Within r2SCAN meta-GGA, Ga3RuY10 (#194) is found to have an electrons per atom (filled shells, Y 4d) of 2.0, a band centre from the Fermi level (filled shells, Y 4d) of -1.36 eV, an electrons per atom (filled shells, Ru 4d) of 7.5, a band centre from the Fermi level (filled shells, Ru 4d) of -2.28 eV, an electrons per atom (filled shells, Ga 4s) of 1.2 and a band centre from the Fermi level (filled shells, Ga 4s) of -6.18 eV.